First-principles data

CaF2 [Fm-3m], (111) surface, 9.6 Å film by PBE → IP 8.0 eV; vs measured: CaF2 (Fm-3m): ionisation energy 11.96 eV (printed as work function, Fermi energy plus half the gap)
Al6LaY [#187] by PBE → polycrystalline longitudinal sound velocity 5.645 km/s, polycrystalline transverse sound velocity 3.294 km/s, Debye temperature ΘD from the average sound velocity 393.6 K
half-Heusler BiPtY, neutral native Bi interstitial (Bi_i), 24-atom simulation cell, with respect to the elemental phases by PBEsol → ΔEf 3.8 eV
In2Al2P3As [Cm], neutral P vacancy (next to 1 Al and 3 In), under +0.5% of biaxial strain in the (001) plane (on the ordered crystal's own axes), 48-atom cell, from the pure elements by r2SCAN (remark: doubtful) → ΔEf 3.2 eV
ordered PbS0.6Te0.4 (11-20) surface [#166], film 8.6 angstroms in thickness by PBEsol → calculated Eg (direct) 1.143 eV
Bi2LaSe4Y [#123] by LDA (VWN) (remark: doubtful: it includes the strain energy of another functional's geometry) → LaY3Se4–LaBi3Se4 mixing energy (Pm-3m endmembers as reference) 54.36 meV/atom
ordered PbSe0.5Te0.5 [#99], neutral vacancy on the Se sublattice (VSe), 32-atom simulation cell, with respect to the elemental phases by LDA → ΔEf 2.2 eV
zinc-blende Si0.5Ge0.5 [#216], P dopant on a Si site (PSi), on 1 of 16 sublattice sites by r2SCAN (remark: doubtful: it includes the strain energy of another functional's geometry) → ΔE_sub 0.7 eV
ordered Ta0.5Nb0.5P [#25], S dopant on a P site (SP) (next to 2 Nb and 4 Ta), dopant: S, 25% by PBEsol (remark: doubtful: the average over energy may be far from the value at the Fermi level itself, and can even change the other way) → electronic DOS in a window of about ±0.4 eV centered on the Fermi energy 0.294 states/eV per atom
In3SSe2 [#8] by HSE06@PBE → calculated energy gap 1.0 eV
CaPbHfTiO6 [Pm] by PBEsol → mean bond length at the Ti site for 5-fold coordination 1.932 Å, mean bond length at the Hf site for 5-fold coordination 2.034 Å
Al4As3Bi [P3m1], neutral Al vacancy (site 3 of 4), 32-atom cell by PBEsol → average displacement of first-nearest-neighbor atoms away from the defect site -0.461 Å, maximum atomic displacement in the host lattice 1.848 Å
Co5Pt [P2/m], (001) surface, 12.2 Å film by PBEsol → magnetic moment 1.5 Bohr magnetons per atom
3R-MoSSe [#160], two-dimensional (2D) nanosheet, 1 monolayer by PET-OMat-S+D3(BJ) (machine-learned potential) → energy of cleavage 0.5 J m⁻²
S2V [#164], two-dimensional (2D) nanosheet, thickness of 3 layers by LDA → calculated energy gap 0.0 eV
N8Si5Zr [#82] by r2SCAN → calculated largest Eg near the Fermi energy 3.839 eV, calculated energy separation between the highest filled and lowest empty states 3.839 eV